[transition-state theory on rev-vdW-DF2//r²SCAN+rVV10] a-HfO2 (6.7 OH/nm²), HfCl4 adsorbed on a full inhibitor layer of 1-hexyne (bound by BuCCH + OH* → C6H9* + H2O; 5.0 per nm²), less one molecule per cell,, 1.19 nm² slab cell, gas phase at 10 Pa (remark: not checked against measurements; it binds more strongly between the inhibitors; one patch of a glass that a learned potential made; rates may be too high at low temperature; with estimated vibrations): log10 of the equilibrium fractional coverage by the intact molecule, ignoring reactions (250 °C) = -8.5